At the r2SCAN+rVV10 shifted to the HSE06 gap level, C36H34CoN2O6 (P-1) shows a refractive index at 589 nm in a direction 26° from the b axis of 1.63, a refractive index (589 nm, 53° from c) of 1.88 and a refractive index (589 nm, 38° from c) of 2.04.
According to HSE06, TlCaMnCl5 (C2/c) has a max. abs. magnetic moment per Mn atom (within atomic spheres) of 4.36 Bohr magnetons.
At the GW (G₀W₀@HSE06) level, ErWB4 (Pbam) (remark: 4f levels left out) shows a computed lowest direct bandgap of 0.60 eV, a quasi-particle pole strength at the valence band top of 0.78, a quasiparticle renormalization factor Z at the CBM of 0.79, a computed fundamental gap including spin–orbit effects of 0.48 eV and a computed lowest direct energy gap with spin–orbit effects of 0.61 eV.
According to r2SCAN, RaPd2S4 (P21/m) has a mean atomic volume of 23.2 Å^3/atom.
According to r2SCAN, Y2AgSi2 (C2/m) has a rigidity modulus of 61.4 GPa, an E of 151 GPa, a Poisson's ratio of 0.23, a ρ of 5.47 g/cm^3, a bulk modulus of elasticity of 93.1 GPa and a universal anisotropy factor AU of 0.23.
At the r2SCAN+rVV10 level, La6Sb2AsTe3 (C2/m) shows an elastic modulus c44 of 65.6 GPa, an elastic modulus c55 of 26.7 GPa, an elastic modulus c66 of 22.2 GPa, an elastic modulus c15 of 20.3 GPa, an elastic modulus c25 of -10.5 GPa and an elastic modulus c35 of -8.1 GPa.
According to HSE06, PbGaSbO6 (P-31c) has a computed lowest direct bandgap of 1.52 eV, a computed fundamental gap including spin–orbit effects of 1.50 eV and a computed lowest direct energy gap with spin–orbit effects of 1.55 eV.
At the r2SCAN+rVV10 level, TlZrH2Cl8 (C2/m) shows an E_f of -1.32 eV atom⁻¹.
According to r2SCAN+U, CaNpO2(SeO3)2 (P-1) has a Np 6d orbital occupancy per atom of 1.6, a Np 6d-band center vs. VBM (occupied states) of -3.71 eV, a Np 5f orbital occupancy per atom of 3.6, a Np 5f-band center vs. VBM (occupied states) of -1.69 eV, a Se 4p orbital occupancy per atom of 2.1 and a Se 4p-band center vs. VBM (occupied states) of -4.62 eV.
At the r2SCAN with spin–orbit coupling level, Ag3Sn2Ge3P6 (I-43m) shows a spin splitting of the valence band of 3 meV and a magnitude of the conduction-band spin splitting of 0.00 meV.
At the r2SCAN level, Mg3CrHf2N6 (C2/m) shows a mean Bader atomic volume of magnesium of 4.8 Å3, a mean Bader atomic volume of chromium of 7.9 Å3, a mean Bader atomic volume of hafnium of 10.0 Å3 and a mean Bader atomic volume of nitrogen of 14.2 Å3.
According to r2SCAN, V12Pt3Si (Pmmm) has an unscreened free-electron (Drude) plasma energy of 2.32 eV, an unscreened plasma energy (minimum over polarisation directions) of 1.90 eV, a lowest bulk plasmon energy of 15.96 eV, a plasmonic quality factor −ε1/ε2 at 633 nm of 0.16, a solar absorptance at zero transmittance of 33 % and a VLT (10 nm film) of 11 %.
At the r2SCAN level, TaIrAu (Imm2) shows a Drude plasma energy ħΩ_p of 4.61 eV, a root-mean-square Fermi velocity of 5.51 ×10⁵ m/s, a product of electrical resistivity ρ and carrier mean free path λ of 13.3 ×10⁻¹⁶ Ω m², a minimum plasma energy ħω_p of 2.64 eV, a largest principal plasma frequency of 5.80 eV and a product of bulk resistivity and mean free path (ρ0λ) along the optimal axis of 8.18 ×10⁻¹⁶ Ω m².
According to r2SCAN+rVV10 shifted to the HSE06 gap, C15H18O5S2 (Cc) has a refractive index extrapolated to infinite wavelength of 1.69, an ion-clamped dielectric constant of 2.85, an optical constant n at 589 nm of 1.71, a double refraction at long wavelengths of 0.089, a birefringence Δn at 589 nm of 0.102 and a V-number of 43.
At the r2SCAN level, Y2RhCuAl4 (Amm2) shows a spectral width of the hyperbolic regime of 0.00 eV and an interband ε2 averaged over 800–2500 nm of 30.
At the r2SCAN level, MnFeSi2 (P4/mmm) shows a d ln M/d ln V of 8.47 and a bulk modulus of elasticity of 234 GPa.
At the r2SCAN shifted to the HSE06 gap level, NaAm(CO3)2 (Pmc21) shows an index of refraction along a at a wavelength of 589 nm of 1.81, an index of refraction along b at a wavelength of 589 nm of 1.79 and a refractive index along the c axis at 589 nm of 1.64.
At the r2SCAN level, Ba2MgGa (Cmcm) shows a Ba 5p orbital occupancy per atom of 6.0, an occupied Ba 5p band center relative to the Fermi level of -14.34 eV, a Ga 4s orbital occupancy per atom of 1.7, an occupied Ga 4s band center relative to the Fermi level of -5.72 eV, a Ga 4p orbital occupancy per atom of 3.5 and an occupied Ga 4p band center relative to the Fermi level of -1.17 eV.
According to HSE06, FeAsO4 (P6422) has a computed band gap of 4.51 eV.
According to r2SCAN+U, Cs3NaPu2Br9 (P-3m1) has a computed fundamental gap including spin–orbit effects of 0.00 eV.
At the r2SCAN level, La3CuGe (C2/m) shows a partial DOS of La 5d states at EF per eV and La atom of 0.87, a partial DOS of La 4f states at EF per eV and La atom of 0.095, a partial DOS of Cu 3d states at EF per eV and Cu atom of 0.078, a partial DOS of Ge 4s states at EF per eV and Ge atom of 0.024 and a partial DOS of Ge 4p states at EF per eV and Ge atom of 0.29.
At the r2SCAN level, Ba3Sb2O8 (R-3m) shows a Ba 5p orbital occupancy per atom of 5.9, a Ba 5p-band center vs. VBM (occupied states) of -10.04 eV, a Sb 5s orbital occupancy per atom of 0.7, a Sb 5s-band center vs. VBM (occupied states) of -6.19 eV, a Sb 5p orbital occupancy per atom of 1.2 and a Sb 5p-band center vs. VBM (occupied states) of -2.96 eV.
According to r2SCAN, Pd3In (Pmmn) has a partial DOS of Pd 4d states at EF per eV and Pd atom of 0.26, a partial DOS of In 5s states at EF per eV and In atom of 0.072 and a partial DOS of In 5p states at EF per eV and In atom of 0.30.
At the r2SCAN level, La2NiGe3 (P6/mmm) shows a La 5d orbital occupancy per atom of 2.1, an occupied La 5d band center relative to the Fermi level of -2.36 eV, a La 4f orbital occupancy per atom of 0.2, an occupied La 4f band center relative to the Fermi level of -1.71 eV, a Ni 3d orbital occupancy per atom of 8.9 and an occupied Ni 3d band center relative to the Fermi level of -1.86 eV.